Calculated properties

Calculations on HfAgZn$_{14}$ (space group #38) with r²SCAN yield a L* of 88, a CIELAB a* of 0.00, a b* of -1 and a C*$_{ab}$ of 1. Calculations on RuSb (space group #62) with r²SCAN yield a L* of 74, a CIELAB a* of -2, a b* of 9 and a C*$_{ab}$ of 9.